zinc-blende ZnTe, Ti substitutional on Zn (TiZn) by r²SCAN+rVV10 with HSE06 band edges (remark: spin-orbit coupling matters here, and is left out; less sure for a partly filled d or f shell; this method missed its lab check) → transition level above valence band (+1/0) 0.79 eV, transition level below conduction band (+1/0) 1.53 eV
AlN(10-10), with one NH2 on each top Al and one H on each top N, gain peak (mostly the antisymmetric N-C stretch of CH3 bonded to N) in the infrared difference spectrum (after less before, reacting groups only, field normal to the surface, 20 cm-1 line width) of the step N-H* + Hf(NMe2)4 → N-Hf(NMe2)3* + HNMe2, 0.9 nm² cell by r²SCAN+rVV10 (remark: not checked against measurements; noisy force constants; the product may have lower forms) → infrared intensity gained (per cell, as that of one line of the same height) 18 km/mol
clean (0001) surface of ruthenium, dichlorobis(cyclopentadienyl)hafnium adsorbed on a full inhibitor layer of butanethiol (bound by BuSH → C4H9S* + ½ H2; 5.7 per nm²), less one molecule per cell,, cell footprint 1.57 nm² by rev-vdW-DF2//r²SCAN+rVV10 (remark: not checked against measurements) → molecular adsorption energy (negative if bound) -0.55 eV
diamond cubic Si in Fd-3m, Pt on Si's site next to interstitial F, charge 0, spin 1/2, about Cs symmetry, nucleus: Si with 4 Si at 2.36 Å, 5.93 Å from the atom with the most spin, mean of 2 alike by HSE06 (remark: sensitive to the k-mesh; the isotropic part lacks core polarization) → principal ²⁹Si hyperfine value (smallest in size) -25.0 MHz, principal ²⁹Si hyperfine value (middle in size) -25.7 MHz, principal ²⁹Si hyperfine value (largest in size) -38.0 MHz
SiCl3OH* dissociation to SiCl3* + OH* over the Ru/Si-terminated CsCl-type RuSi(110) slab by harmonic transition-state theory on optB88-vdW//rev-vdW-DF2 (remark: the same calculation in rev-vdW-DF2 missed its lab check on barriers; DFT didn't follow the whole path) → log10 of the forward rate constant in s⁻¹ (200 °C) 4.3, log10 of the forward rate constant in s⁻¹ (300 °C) 5.8, log10 of the forward rate constant in s⁻¹ (400 °C) 6.8, log10 of the backward rate constant in s⁻¹ (300 °C, per site at unit coverages) 0.9, log10 of the reaction probability per collision from the gas (300 °C) -6.5
dissociative electron capture by gaseous SiF2(OH)2 to give SiF(OH)2⁻ and atomic fluorine by B2GP-PLYP-D3(BJ)//ωB97X-D3(BJ) (remark: not checked against measurements) → thermochemical threshold energy at 0 K 5.42 eV
amorphous In-Ga-Zn oxide (In:Ga:Zn = 1:2:1), O atom (neighbours Ga at 1.85 Å (which has 4 O), Ga at 1.96 Å (4 O), In at 2.11 Å (6 O); 3.69 Å from the defect) at interstitial H (charge -1; as H on metal; nearest metals Zn at 1.6 Å, Ga at 1.8 Å, In at 3.1 Å, Ga at 3.2 Å and Ga at 3.2 Å) by r²SCAN (remark: such values missed their lab check; a learned potential made the glass; usually not the lowest form at this charge) → quadrupole coupling C_Q of ¹⁷O 4.87 MHz, field-gradient asymmetry η 0.51
Rh–Hg pair (neutral atoms, isolated), lowest-energy electronic solution found by scalar-relativistic r²SCAN → highest occupied orbital energy (2.6 Å apart) -4.44 eV
a-Si3N4 slab terminated by NH2 (4.3 nm⁻²) and NH (4.3 nm⁻²), reaction N-H* + Ru(EtCp)(dmpd) → N-Ru(dmpd)* + EtCpH (Ru(EtCp)(dmpd) = (2,4-dimethylpentadienyl)(ethylcyclopentadienyl)ruthenium), cell footprint 1.16 nm² by ωB97M-V//r²SCAN+rVV10 (remark: not checked against measurements; its edge-sharing tetrahedra may be unusually reactive; one patch of a glass that a learned potential made; the slab has a lower form) → reaction energy (from the separated reactants to the adsorbed products) 0.84 eV, reaction energy (from the separated reactants to the separated products) 1.67 eV, desorption energy of the gaseous product 0.84 eV
silver on the boron site in freestanding monolayer h-BN by rev-vdW-DF2 (remark: depends on the cell's size; not checked against measurements) → formation energy when neutral (from fcc Ag and α-B) 9.07 eV
amorphous 3:1:2 indium-gallium-zinc oxide, In atom (neighbours O at 2.05, 2.14 and 2.15 Å; H at 1.80 and 2.18 Å; nearest metal Zn at 3.25 Å; 1.8 Å from the defect) at an O vacancy holding two H (charge 0; as two H on metals; the missing O was bonded to 2 In and 1 Ga; nearest metals In at 1.8 Å, Ga at 2.1 Å, In at 2.4 Å, Ga at 3.1 Å and Zn at 3.4 Å) by r²SCAN (remark: such values missed their lab check, which had only other elements; a learned potential made the glass; includes a lasting rearrangement of the glass) → quadrupole coupling C_Q of ¹¹⁵In -232 MHz, field-gradient asymmetry η 0.45
the aqueous cleavage of the Zr-O bond of Zr(OH)3-OSi(OH)3 (a cluster model of a silicate of Zr) by acid hydrolysis with H3O⁺, 3 further explicit waters, etchant at 1 mol/L, hydrolysis by PBE0-D3(BJ)/SMD//B3LYP-D4 (remark: this method missed its lab check; the change with temperature is unreliable; the metal has fewer neighbors than in many solids, so may react far more easily than its film; the metal may hold too few waters; ωB97M-V's barriers on metals are below measured ones; forms with a further bridge, which can be much lower, were left out) → log10 of the Eyring rate per bond in s⁻¹ (80 °C, 1 mol/L of etchant) 4.7, log10 of the Eyring rate per bond in s⁻¹ (160 °C, 1 mol/L of etchant) 6.0